Computed values

orthorhombic magnesium zinc oxide MgZn3O4 in Pmn21, orthorhombic, carriers: both
functional: HSE
HSE06 DOS effective mass m*d (electron or hole, whichever is larger): 3.45 mₑ

orthorhombic CdHgSeS in I212121, orthorhombic
functional: r²SCAN
cell volume per atom: 27 Å³ per atom